Calculated properties

Pd5HgSb (P4/mmm, tetragonal)
functional: r2SCAN+rVV10
computed bandgap energy: 0.00 eV

Li3Al2CrO6 (C2/m)
functional: DFT-HSE06
computed bandgap energy: 5.72 eV

FeGe15Te8Se8 (P1, triclinic)
functional: DFT-HSE06
computed bandgap energy: 0.89 eV

LiMg4Sc(PO4)4 (P-1, triclinic)
functional: DFT-HSE06
computed bandgap energy: 6.49 eV

wurtzite-stannite Cu2ZnGeS4 (Pmn21, orthorhombic)
functional: DFT-HSE06
computed bandgap energy: 1.82 eV
expt.: band gap 2.25 eV (wurtz-stannite, direct)

PbZn4Ti5O16 (Cm, monoclinic)
functional: r2SCANh
computed bandgap energy: 3.01 eV

Zn8HfTi7F48 (R-3, rhombohedral)
functional: r2SCAN0
computed bandgap energy: 7.75 eV

ZrFe4Si2 (Pnnm, orthorhombic)
functional: DFT-r2SCAN
computed bandgap energy: 0.00 eV

LiTlTe (P4/nmm)
functional: DFT-HSE06
computed bandgap energy: 1.35 eV

ZrIrAs (Pnma, orthorhombic), NSP calculation
functional: DFT-r2SCAN
computed bandgap energy: 0.00 eV

Ag2GaAlO4 (P2/m)
functional: DFT-HSE06
computed bandgap energy: 2.40 eV

Bi2(SeO3)2(SeO4) (C2/c, monoclinic)
functional: DFT-HSE06
computed bandgap energy: 4.99 eV